Simulation summary

| crystal | space group | functional | result |
|---|---|---|---|
| Ca2RuO4 | I4/mmm | DFT (r2SCAN) | average Bader volume per Ca atom 12.2 Å³; average Bader volume per Ru atom 9.9 Å³; average Bader volume per O atom 13.5 Å³ |
| SrCu2In | No. 166 | DFT (r2SCAN) | average Bader volume per Sr atom 21.9 Å³; average Bader volume per Cu atom 21.0 Å³; average Bader volume per In atom 28.8 Å³ |
| C12H14B2F8N2 | No. 14 | r²SCAN+rVV10 | average Bader volume per C atom 9.6 Å³; average Bader volume per H atom 5.1 Å³; average Bader volume per B atom 1.0 Å³; average Bader volume per N atom 11.2 Å³; average Bader volume per F atom 15.4 Å³ |
| Rh2CrAl | No. 123 | DFT (r2SCAN) | average Bader volume per Rh atom 19.4 Å³; average Bader volume per Cr atom 9.9 Å³; average Bader volume per Al atom 5.6 Å³ |
| CuGa | No. 12 | DFT (r2SCAN) | average Bader volume per Cu atom 12.7 Å³; average Bader volume per Ga atom 15.1 Å³ |
| Mg2RhIr5B2 | No. 127 | DFT (r2SCAN) | average Bader volume per Mg atom 5.2 Å³; average Bader volume per Rh atom 14.2 Å³; average Bader volume per Ir atom 19.0 Å³; average Bader volume per B atom 6.1 Å³ |
| FeRuIr3 | C2/m | DFT (r2SCAN) | average Bader volume per Fe atom 10.0 Å³; average Bader volume per Ru atom 12.8 Å³; average Bader volume per Ir atom 15.2 Å³ |
| Hf2ZrGaN | No. 63 | DFT (r2SCAN) | average Bader volume per Hf atom 15.9 Å³; average Bader volume per Zr atom 15.6 Å³; average Bader volume per Ga atom 23.4 Å³; average Bader volume per N atom 12.1 Å³ |